DFT results

GaSeBr (No. 58) | a calculation of effective masses (r2SCAN on HSE06+D3's structure, without spin-orbit coupling) | hole effective mass in the lightest direction: 0.55 m0 | hole effective mass in the heaviest direction: 38.99 m0 | energy separation to the next band at the valence band maximum: 0.01 eV | smallest splitting between the lowest and next conduction bands near the conduction band minimum: 0.44 eV | minimum splitting between the top two valence bands near the VBM: 0.00 eV
ReOs3Si3P (No. 146) | DFT-r2SCAN | mass density: 13.19 g/cm³ | E_coh: 6.48 eV atom⁻¹
ThCr2Si2-type YIr2Si2 | phonons alone in PBEsol, at 300 K | electron λ_mfp(300 K): 10.3 nm
CdAs2O6 (cadmium metaarsenate) (No. 162) | r2SCAN with independent particles and HSE06's gap, where absorption reaches 1 per μm (remark: by direct transitions alone, 0.50 eV above the indirect gap) | optical absorption edge taken at α = 1 μm⁻¹: 4.70 eV
KLiZnO2 (I-4m2) | the Bethe-Salpeter equation (on r2SCAN's bands) | lowest singlet exciton binding energy from the Bethe–Salpeter equation: 0.531 eV | splitting between the lowest singlet and the lowest bright exciton: 0.000 meV | E(first non-dark singlet) − E(S_1): 0.000 meV | first bright exciton's total oscillator strength: 0.51 per nm³ | oscillator strength of the first bright exciton along its strongest polarization direction: 1.5 per nm³ | E(S_1) − E(T_1): 234.4 meV
CaMg3GeN4 (Cm) | DFT-HSE06 | net magnetic moment μ: 0.00 Bohr magnetons per atom
Th3PbC (No. 221), wavelength: 450, thickness: 10 | DFT-PBEsol | chroma √(a*² + b*²): 3 | solar-weighted absorptance of a planar surface: 39 % | light transmittance τ_v of a layer of thickness 10 nm under daylight illumination: 22 % | hyperbolic bandwidth: 0.00 eV | difference in reflectivity between polarization directions at a wavelength of 450 nm: 0 points
NaTl3 (No. 221) | DFT-r2SCAN | atomic volume: 28.0 Å³/atom
NiRhH2 (No. 166) | DFT-PBEsol | atomic volume: 7.1 Å³/atom
Ti5SiSb2 (No. 140) | DFT-r2SCAN | net magnetic moment μ: 0.00 Bohr magnetons per atom
Cu2ZrSeS2 (No. 51) | DFT-r2SCAN | formation enthalpy: -0.95 eV atom⁻¹
Li3MoF6 (No. 165) | r2SCAN+U | mass density: 3.63 g/cm³ | E_hull (compound itself excluded from the hull): -12 meV/atom